We ran DFT (r2SCAN) on orthorhombic Cu₃Zr (Pmmn, orthorhombic) and found that its absorptive part of the interband relative permittivity at 0.5 eV is 52, its absorptive part of the interband relative permittivity at 0.75 eV is 36, its absorptive part of the interband relative permittivity at 1 eV is 27, its absorptive part of the interband relative permittivity at 1.25 eV is 22, its absorptive part of the interband relative permittivity at 1.5 eV is 17 and its absorptive part of the interband relative permittivity at 2 eV is 17.
When Sc4AuPSe2 (P2/m) is calculated with DFT (r2SCAN), the spectral reflectance R(λ) at 450 nm is 30 %, the spectral reflectance R(λ) at 550 nm is 33 %, the spectral reflectance R(λ) at 633 nm is 36 % and the spectral reflectance R(λ) at 650 nm is 36 %.
We ran DFT (r2SCAN) on monoclinic Au₃P₁₁ (Cm, monoclinic) and found that its elastic stiffness C11 is 202 GPa, its elastic stiffness C12 is 19.7 GPa, its elastic stiffness C13 is 48.9 GPa, its elastic stiffness C22 is 109 GPa, its elastic stiffness C23 is 43.2 GPa and its elastic stiffness C33 is 104 GPa.
When monoclinic Fe₂Rb₈O₇ (P2₁/c, monoclinic) is calculated with r²SCAN+U, the Pugh's ratio B/G is 2.22, the longitudinal sound velocity vL is 3.78 km s⁻¹, the transverse sound velocity is 2.01 km s⁻¹, the Debye sound velocity vD is 2.24 km s⁻¹, the Debye temperature is 240 K and the minimum lattice thermal conductivity is 0.56 W/(m K).
We ran DFT (r2SCAN) on tetragonal GaPt₂CaGe (P4/nmm, tetragonal) and found that its absolute value of the nuclear quadrupole coupling constant of gallium is 13.4 MHz, its highest nuclear quadrupole resonance frequency of gallium is 6.72 MHz, its principal component of the electric field gradient at the germanium site is -4.05 ×10²¹ V/m², its EFG asymmetry (Ge) is 0.00, its absolute value of the nuclear quadrupole coupling constant of germanium is 19.2 MHz and its highest nuclear quadrupole resonance frequency of germanium is 3.20 MHz.
When TlBa2TaO6 (I4/m) is calculated with DFT (r2SCAN), the thallium 6s occupation number per atom is 0.7, the band center ε_6s − E_VBM of occupied Tl states is -5.80 eV, the thallium 6p occupation number per atom is 0.8, the band center ε_6p − E_VBM of occupied Tl states is -3.22 eV, the barium 5p occupation number per atom is 5.9 and the band center ε_5p − E_VBM of occupied Ba states is -10.56 eV.
When Li2BaGeSeS3 (Cm) is calculated with DFT (r2SCAN), the hole effective mass at 12° from [101] is 0.75 m0, the hole effective mass along b is 1.0 m0 and the hole effective mass at 7° from [101̄] is 1.9 m0.
When Cd2(OH)3Cl (Pnma) is calculated with DFT (r2SCAN), the mean Cd Bader volume is 15.4 Å^3, the mean O Bader volume is 16.9 Å^3, the mean H Bader volume is 3.1 Å^3 and the mean Cl Bader volume is 32.8 Å^3.
We ran DFT (r2SCAN) on monoclinic NbP₄O₁₂ (C2/c, monoclinic) and found that its heat of formation is -2.30 eV per atom.
We ran DFT (r2SCAN) on Zn2SiO4 (R-3) and found that its average net Bader charge per Zn atom is 1.37 e, its average net Bader charge per Si atom is 3.32 e and its average net Bader charge per O atom is -1.51 e.
When tetragonal CuPdIrLa₂ (P4/nmm, tetragonal) is calculated with DFT (r2SCAN), the heat of formation is -0.60 eV per atom.
When monoclinic Cu₃S₂F₂ (P2₁/c, monoclinic) is calculated with DFT (r2SCAN), the Cu–F nearest-neighbor distance is 1.94 angstrom and the Cu–S nearest-neighbor distance is 2.24 angstrom.
We ran r²SCAN+SOC on CaCuSeF (P4/nmm) and found that its r2SCAN-calculated gap including spin-orbit effects is 1.77 eV.
We ran DFT (r2SCAN) on orthorhombic ordered NbW₁.₅Mo₀.₅ (Cmmm, orthorhombic) and found that its resistivity–mean free path product along the worst axis is 9.58 ×10⁻¹⁶ Ω m².
We ran r²SCAN+rVV10 on C11H9NO4 (P21) and found that its elastic stiffness C44 is 8.1 GPa, its elastic stiffness C55 is 6.4 GPa, its elastic stiffness C66 is 15.9 GPa, its elastic stiffness C15 is 0.5 GPa, its elastic stiffness C25 is -1.0 GPa and its elastic stiffness C35 is 4.1 GPa.
We ran DFT (r2SCAN) on monoclinic Al₄₅V₇ (C2/m, monoclinic) and found that its heat of formation is -0.16 eV per atom.